First-principles data

HSE06 predicts that Cd2Zn2SSe3 in R3m has a calculated minimum direct band gap of 1.630 eV.
r2SCAN+rVV10 predicts that NiAu3 in P4/mmm (-4.5% biaxial strain in the (001) plane, other dimensions held) has a density of states within about 0.2 eV of the Fermi energy of 0.450 states/eV per atom, an avg. Fermi velocity v$_F$ of 6.573 10⁵ m/s, an E$_{strained}$ − E$_{unstrained}$ of 83.11 meV atom⁻¹ and an average of the two in-plane principal stresses (tension taken as positive) of -21.63 GPa.
r²SCAN gives MgScZn in P-62m an atomic volume of 19.7 Å3/atom.
HSE06+D3(BJ) gives trigonal Ga$_2$In$_2$S$_3$Te in No. 156 a formation energy per atom of -0.62 eV/atom.